formula; symmetry; functional; average volume per atom [Å³ per atom]
Cd2SnGeP4; Fmm2; PET-OMat-S+D3(BJ) (machine-learned potential); 24
TiPtS4; I41md; r2SCAN; 19
RhCo5; P-62m, #189; r2SCAN+rVV10; 11
Ni5PtAl2; I4/mmm, #139; EAM (force field); 12
Fe3Cd; Pm-3n, #223; r2SCAN; 14
Cs2SiF2Br2Cl2; Fmmm; PET-MAD-S 1.6 (machine-learned potential); 30
B4NPAs2; P-4m2; GFN1-xTB (tight binding); 11
NbMnAl; P6_3/mmc, #194; MACE-MPA-0 (machine-learned potential); 15